According to HSE12s, orthorhombic CdCaBaPAs (0 1 0) (space group Cmc21) (8.6 Å film) (remark: doubtful: it includes the strain energy of another functional's geometry) has a surface energy σ of 0.7 J/m^2. At the r2SCAN+SOC level, orthorhombic Ga2PdHf (1 0 0) (space group Pnma) (9.8 Å film) (remark: doubtful: it includes the strain energy of another functional's geometry) shows a surface energy σ of 1.9 J/m^2. In the lab, Pd (fcc, Fm-3m) shows a mean surface energy of 2.1 J/m². At the r2SCAN+rVV10 level, Pd (1 1 1) (17.9 Å film) (remark: doubtful: it includes the strain energy of another functional's geometry) shows a surface energy σ of 1.9 J/m^2. According to r²SCAN, tetragonal CuMoTi (1 0 0) (space group P4/nmm) (6.2 Å film) has a surface energy σ of 2.8 J/m^2. At the r²SCAN level, tetragonal Rb (0 0 1) (space group I4/mmm) (16.0 Å film) shows a surface energy σ of 0.1 J/m^2. According to PET-OMAD-S (machine-learned potential), rhombohedral Cu2RhBa (11-20) (space group R-3m) (6.4 Å film) has a surface energy σ of 1.1 J/m^2. According to HSEsol, the (100) surface of SrFeB (space group P4/nmm) (5.5 Å film) (remark: doubtful: it includes the strain energy of another functional's geometry) has a surface energy σ of 1.3 J/m^2. At the r2SCAN+D3(BJ) level, monoclinic Lu2Ge2O7 (1 1 0) (space group C2/m) (10.7 Å film) shows a surface energy σ of 1.2 J/m^2. At the LDA level, monoclinic Sn2Zn2Sr (0 1 0) (space group P21/m) (9.0 Å film) (remark: doubtful: it includes the strain energy of another functional's geometry) shows a surface energy σ of 0.8 J/m^2. According to HSE06, orthorhombic PdRhHf4 (1 0 0) (space group Cmmm) (6.9 Å film) (remark: doubtful: it includes the strain energy of another functional's geometry) has a surface energy σ of 2.0 J/m^2. At the r²SCAN level, trigonal Mo2VCsO8 (10-10) (space group P-3m1) (14.7 Å film) shows a surface energy σ of 1.0 J/m^2. At the r2SCAN+SOC level, monoclinic Pd3Ca2Sb2 (1 0 0) (space group C2/m) (14.9 Å film) (remark: doubtful: it includes the strain energy of another functional's geometry) shows a surface energy σ of 0.8 J/m^2. At the HSE06 level, rhombohedral Ir3Sc4 (0001) (space group R-3m) (14.6 Å film) (remark: doubtful: it includes the strain energy of another functional's geometry) shows a surface energy σ of 1.1 J/m^2. According to r²SCAN, rhombohedral Au3Pt (11-20) (space group R-3m) (5.7 Å film) has a surface energy σ of 1.4 J/m^2. According to TM, the (110) surface of NiAgAl2 (space group P4/mmm) (10.2 Å film) (remark: doubtful: it includes the strain energy of another functional's geometry) has a surface energy σ of 1.6 J/m^2. According to GGA-PBEsol, trigonal In3Au4Sb3 (11-20) (space group P3m1) (4.6 Å film) has a surface energy σ of 0.6 J/m^2. At the r2SCAN+rVV10 level, tetragonal NiIr4Y5 (1 1 0) (space group P4/mmm) (9.4 Å film) shows a surface energy σ of 1.6 J/m^2. At the GGA-PBEsol level, orthorhombic Al6Cu5Ni (0 1 0) (space group Cmmm) (12.3 Å film) shows a surface energy σ of 1.0 J/m^2. According to HSE06, the (110) surface of Y4AuAl3 (space group P4/mmm) (12.6 Å film) (remark: doubtful: it includes the strain energy of another functional's geometry) has a surface energy σ of 1.1 J/m^2. According to r2SCAN+D4+SOC, the (11-20) surface of HgZnSeTe (space group P3m1) (10.7 Å film) (remark: doubtful: it includes the strain energy of another functional's geometry) has a surface energy σ of 0.2 J/m^2. According to SG4, inverse perovskite Ba3SiO (0 0 1) (3.7 Å film) (remark: doubtful: it includes the strain energy of another functional's geometry) has a surface energy σ of 0.5 J/m^2. At the r²SCAN level, the (100) surface of In4GaP4As (space group Imm2) (6.2 Å film) shows a surface energy σ of 0.8 J/m^2. According to TM, orthorhombic W6Ta5Ti (0 0 1) (space group Immm) (6.8 Å film) (remark: doubtful: it includes the strain energy of another functional's geometry) has a surface energy σ of 3.4 J/m^2. At the HSE06 level, tetragonal RuZr5 (1 1 0) (space group P4/mmm) (9.2 Å film) (remark: doubtful: it includes the strain energy of another functional's geometry) shows a surface energy σ of 1.6 J/m^2. At the GGA-PBEsol level, the (110) surface of MgMo4Ir5 (space group P4/mmm) (7.8 Å film) shows a surface energy σ of 3.2 J/m^2. At the GGA-PBEsol level, tetragonal GaBaSbF (1 0 0) (space group P4/nmm) (9.6 Å film) shows a surface energy σ of 0.4 J/m^2. At the HISS level, hexagonal Ga3In2NiY3 (10-10) (space group P-62m) (12.3 Å film) (remark: doubtful: it includes the strain energy of another functional's geometry) shows a surface energy σ of 1.0 J/m^2. At the HSE06 level, 1T-PdSe2 (11-20) (7.5 Å film) (remark: doubtful: it includes the strain energy of another functional's geometry) shows a surface energy σ of 0.7 J/m^2. According to r²SCAN, tetragonal InCo2Nb2 (1 0 1) (space group P4/mbm) (5.6 Å film) has a surface energy σ of 2.1 J/m^2. At the LDA level, tetragonal Al3CuNiCo (1 1 0) (space group P4mm) (6.1 Å film) (remark: doubtful: it includes the strain energy of another functional's geometry) shows a surface energy σ of 1.9 J/m^2. According to LDA, tetragonal CuTiHf (1 1 0) (space group P4/nmm) (6.5 Å film) (remark: doubtful: it includes the strain energy of another functional's geometry) has a surface energy σ of 2.4 J/m^2. At the PET-OMat-S (machine-learned potential) level, rhombohedral Al6PtLa2Si4 (10-11) (space group R-3m) (7.2 Å film) shows a surface energy σ of 1.1 J/m^2.